Simulation summary

Compound, Symmetry, System, Functional, Remark, Result
Ba4In2Se5Te2, P4/mbm, "substitutional fluorine impurity at the selenium site (F_Se), lattice site 2a (0 0 0), growth environment most favourable for its incorporation", r2SCAN+rVV10 with HSE06 band edges, -, "formation energy (charge +1, Fermi level at VBM) -0.61 eV; formation energy (charge -1, Fermi level at VBM) 3.72 eV"
magnesium aluminum oxide spinel, -, "magnesium self-interstitial (Mg_i), growth conditions most conducive to defect formation", r2SCAN with HSE06 band edges, further charges may be stable, formation energy for EF in the middle of the band gap 1.44 eV